hcp Re; r²SCAN+rVV10; density 21.19 g cm⁻³; cohesive energy 8.00 eV atom⁻¹; DOS(EF) 0.706 per eV per atom [measured: density = 21.04 g/cm³ (hexagonal, 293 K), cohesive energy = 189 kcal/mol (298 K)]